Simulation summary

Calculations on gaseous Y(OH)3⁺ (doublet, cation of: trihydroxoyttrium) with ωB97X-D3(BJ) yield a shortest Y-O distance (center to ligand) of 1.950 Å, a longest Y-O distance (center to ligand) of 2.099 Å, a smallest O-Y-O angle of 65 degrees and a largest O-Y-O angle of 120 degrees.